DFT results

[r2SCAN meta-GGA] Ga2LaGe2 (P-3m1, No. 164): mean atomic volume = 22.8 Å³/atom
[r2SCAN+U] V2Sr5P2O6 (P63/mmc, No. 194): mean atomic volume = 21.1 Å³/atom